First-principles data

compound, case, theory, result
"Al(CH₃O)(CH₃)Cl + CH₃OH → Al(CH₃O)₂Cl + CH₄ TS (protolysis, gas phase)", singlet pathway, ωB97X-D3(BJ), H-C distance (forming bond) 1.45 Å; H-C Mayer bond order (forming bond) 0.40
transition state of the gas-phase protolysis SiI2(CH3)(N(CH3)2) + HI → SiI3N(CH3)2 + CH4, singlet pathway, ωB97X-D3(BJ), H-C distance (forming bond) 1.19 Å; H-C Mayer bond order (forming bond) 0.58
transition state of the gas-phase protolysis Pt(CH3)3Cp + CH3C(O)OH → Pt(CH3C(O)O)(CH3)2Cp + CH4, singlet pathway, ωB97X-D3(BJ), H-C distance (forming bond) 1.42 Å; H-C Mayer bond order (forming bond) 0.44
prereaction complex for gas-phase formation of Nb(NH₂NH)(CH₃)₂Cl₂ and CH₄ from Nb(CH₃)₃Cl₂ and N₂H₄ by protonolysis, S = 0, ωB97X-D3(BJ), H-C distance (bond that the reaction forms) 2.60 Å; H-C Mayer bond order (bond that the reaction forms) 0.00
the reactant complex of the gas-phase protolysis Pt(CH3)CpCl2 + HCl → PtCpCl3 + CH4, singlet, ωB97X-D3(BJ), H-C distance (bond that the reaction forms) 3.23 Å; H-C Mayer bond order (bond that the reaction forms) 0.00
prereaction complex for gas-phase formation of SiCl(CH₃)(OH)₂ and CH₄ from SiCl(CH₃)₂(OH) and H₂O by protonolysis, S = 0, ωB97X-D3(BJ), H-C distance (bond that the reaction forms) 3.78 Å; H-C Mayer bond order (bond that the reaction forms) 0.00
transition state of the gas-phase protolysis Ni(CH2CHCH2)Cp + HN(CH3)2 → Ni(N(CH3)2)Cp + CH3CHCH2, singlet pathway, ωB97X-D3(BJ), H-C distance (forming bond) 1.30 Å; H-C Mayer bond order (forming bond) 0.68
the transition state of the gas-phase protolysis Ir(cod)Cp + HI → Ir(cod)I + CpH, "singlet path; cod: 1,5-cyclooctadiene", ωB97X-D3(BJ), H-C distance (forming bond) 1.17 Å; H-C Mayer bond order (forming bond) 0.72
"Al(CH₃)(NH₂)Cl + NH₃ → Al(NH₂)₂Cl + CH₄ TS (protolysis, gas phase)", singlet pathway, ωB97X-D3(BJ), H-C distance (forming bond) 1.42 Å; H-C Mayer bond order (forming bond) 0.43
transition state for the protolysis reaction Al(CH₃)₂Cl + HN(CH₃)₂ → Al(N(CH₃)₂)(CH₃)Cl + CH₄ in the gas phase, singlet pathway, ωB97X-D3(BJ), H-C distance (forming bond) 1.40 Å; H-C Mayer bond order (forming bond) 0.47